HSE run on Ca4BiS2Cl [I4/mmm] finished: elastic constant C33 = 85.50 GPa, elastic constant C44 = 23.93 GPa, Poisson's ratio (Hill average) = 0.227, longitudinal speed of sound in a polycrystal = 4.771 km/s, transverse speed of sound in a polycrystal = 2.837 km/s, elastic Debye temperature = 312.9 K
r²SCAN run on C2 Hf3 N1 [P-3m1] finished: elastic constant C33 = 514.1 GPa, elastic constant C44 = 202.4 GPa, Poisson's ratio (Hill average) = 0.187, longitudinal speed of sound in a polycrystal = 6.358 km/s, transverse speed of sound in a polycrystal = 3.943 km/s, elastic Debye temperature = 561.9 K
r²SCAN run on BaHSI [P63mc] finished: elastic constant C33 = 26.63 GPa, elastic constant C44 = 8.36 GPa, Poisson's ratio (Hill average) = 0.337, longitudinal speed of sound in a polycrystal = 2.772 km/s, transverse speed of sound in a polycrystal = 1.375 km/s, elastic Debye temperature = 141.8 K
GGA-PBEsol run on Pd4 Pt3 [R3] finished: elastic constant C33 = 351.7 GPa, elastic constant C44 = 57.30 GPa, Poisson's ratio (Hill average) = 0.379, longitudinal speed of sound in a polycrystal = 4.469 km/s, transverse speed of sound in a polycrystal = 1.970 km/s, elastic Debye temperature = 270.2 K
GGA-PBEsol run on In1 Pd3 Sn2 [P6/mmm] finished: elastic constant C33 = 215.6 GPa, elastic constant C44 = 38.49 GPa, Poisson's ratio (Hill average) = 0.332, longitudinal speed of sound in a polycrystal = 4.408 km/s, transverse speed of sound in a polycrystal = 2.213 km/s, elastic Debye temperature = 272.1 K
r²SCAN run on Al1 Ni1 O3 [R3c] finished: elastic constant C33 = 413.4 GPa, elastic constant C44 = 107.7 GPa, largest spin moment on one atom = 0.924 μB, Poisson's ratio (Hill average) = 0.297, longitudinal speed of sound in a polycrystal = 8.836 km/s, transverse speed of sound in a polycrystal = 4.748 km/s
r²SCAN run on Cs4Rb2SbP [P-6m2], on the lattice of Cs4K2SbP finished: elastic constant C33 = 21.72 GPa, elastic constant C44 = 4.71 GPa, Poisson's ratio (Hill average) = 0.319, longitudinal speed of sound in a polycrystal = 2.362 km/s, transverse speed of sound in a polycrystal = 1.217 km/s, elastic Debye temperature = 112.7 K
r²SCAN run on Ru2 Se6 Sr1 [P-31m] finished: elastic constant C33 = 88.84 GPa, elastic constant C44 = 47.69 GPa, Poisson's ratio (Hill average) = 0.293, longitudinal speed of sound in a polycrystal = 4.526 km/s, transverse speed of sound in a polycrystal = 2.449 km/s, elastic Debye temperature = 286.8 K
GGA-PBEsol run on BaCa3S4 [P4/mmm], on the lattice of BaSr3S4 finished: elastic constant C33 = 60.34 GPa, elastic constant C44 = 25.91 GPa, Poisson's ratio (Hill average) = 0.181, longitudinal speed of sound in a polycrystal = 4.869 km/s, transverse speed of sound in a polycrystal = 3.037 km/s, elastic Debye temperature = 327.9 K
HSE run on KB2SbO6 [R-3] finished: elastic constant C33 = 57.03 GPa, elastic constant C44 = 19.54 GPa, Poisson's ratio (Hill average) = 0.245, longitudinal speed of sound in a polycrystal = 5.601 km/s, transverse speed of sound in a polycrystal = 3.256 km/s, elastic Debye temperature = 460.8 K
r²SCAN run on Cd2 S1 Te3 Zn2 [R3m], on the lattice of Mg2Zn2STe3 finished: elastic constant C33 = 98.19 GPa, elastic constant C44 = 16.06 GPa, Poisson's ratio (Hill average) = 0.352, longitudinal speed of sound in a polycrystal = 3.688 km/s, transverse speed of sound in a polycrystal = 1.761 km/s, elastic Debye temperature = 192.8 K
r²SCAN run on Cs3 F1 O4 Se1 [I4/mcm] finished: elastic constant C33 = 45.23 GPa, elastic constant C44 = 16.46 GPa, Poisson's ratio (Hill average) = 0.281, longitudinal speed of sound in a polycrystal = 3.098 km/s, transverse speed of sound in a polycrystal = 1.710 km/s, elastic Debye temperature = 201.0 K
r²SCAN run on ScGaWO6 [P-31c] finished: elastic constant C33 = 223.5 GPa, elastic constant C44 = 90.86 GPa, Poisson's ratio (Hill average) = 0.298, longitudinal speed of sound in a polycrystal = 6.770 km/s, transverse speed of sound in a polycrystal = 3.630 km/s, elastic Debye temperature = 539.3 K
HSE run on Cd4 Hf1 Sc3 [P4/mmm] finished: elastic constant C33 = 99.49 GPa, elastic constant C44 = 70.70 GPa, Poisson's ratio (Hill average) = 0.293
GGA-PBEsol run on Cs2SI2Br4 [I4/mmm] finished: elastic constant C33 = 11.56 GPa, elastic constant C44 = 8.40 GPa, Poisson's ratio (Hill average) = 0.315, longitudinal speed of sound in a polycrystal = 2.035 km/s, transverse speed of sound in a polycrystal = 1.058 km/s, elastic Debye temperature = 108.0 K
GGA-PBEsol run on YAuSi [P63/mmc], on the lattice of YCuSi finished: elastic constant C33 = 157.6 GPa, elastic constant C44 = 80.61 GPa, Poisson's ratio (Hill average) = 0.309, longitudinal speed of sound in a polycrystal = 5.260 km/s, transverse speed of sound in a polycrystal = 2.763 km/s, elastic Debye temperature = 350.9 K